Computed values

compound & space group & system & lab value & functional & remark & result \\
\hline
ordered Si0.5Sn0.5 & Cm & (010) surface plane, film thickness: 8.4 Å, termination: H & - & PBE & - & EA 3.57 eV \\
ReCoB & - & (100) film, ≈8 Å thick, Co → Au substitution at the outermost Co sites & - & PBEsol & - & WF 5.38 eV \\
NiSi2 & Fm-3m & (111) surface, 15.6 Å film & - & LDA & doubtful: it includes the strain energy of another functional's geometry & surface energy σ 1.30 J m-2 \\
wurtzite ZnS & P63mc & (11-20) surface plane, film 5.8 angstroms in thickness & bulk ZnS (2H, P63mc): band gap 3.91 eV (2 K, gap at Gamma) & PBEsol & - & calculated energy gap 3.16 eV \\
scheelite-type HfGeO4 & - & (101) surface plane, film 8.8 angstroms in thickness & - & HSE06@PBE & - & calculated energy gap 5.12 eV \\
geversite (PtSb2) & - & (001) surface plane, film 6.5 angstroms in thickness & - & PBE & - & surface energy σ 0.67 J m-2 \\
BeZnSTe & Cm & - & - & PET-OMat-S (machine-learned potential) & - & V/N 21.2 Å³ per atom \\
TaMoN2 & P3m1 & oxygen substituting for nitrogen (site 2 of 4), 1 out of 16 & - & PBEsol & - & density of states within about 0.4 eV of the Fermi energy 0.335 states/eV per atom \\
zinc-blende CdS & F-43m & nitrogen substituting for sulfur, 1 out of 16 & - & PBEsol & - & lattice parameter a 5.780 Å; doped-site bond distance d_avg, averaged over the 4 nearest neighbours 2.165 Å; per-atom volume change ΔV/V0 -2.922 % \\
rhombohedral KNbO3 & - & neutral niobium vacancy, 35-atom supercell, referenced to the pure elements & - & r2SCAN & doubtful: it includes the strain energy of another functional's geometry & E_form 17.67 eV \\
ordered SnAs0.25P0.75 & Pm-3m & - & - & SevenNet-0 (machine-learned potential) & - & polycrystalline shear modulus in the Voigt-Reuss-Hill approximation 36.45 GPa; modulus of elasticity (Hill average) 92.11 GPa; maximum zone-centre vibrational frequency of the computational cell 162.9 cm-1; mixing enthalpy with respect to Fm-3m SnP and Fm-3m SnAs 17.60 meV per atom; Poisson's ratio (Hill) 0.264; polycrystalline longitudinal elastic wave velocity vl 4.364 km/s \\
cubic KTaO3 & - & neutral tantalum vacancy, 40-atom supercell, referenced to the pure elements & - & MACE-MPA-0 (machine-learned potential) & - & E_form 17.26 eV \\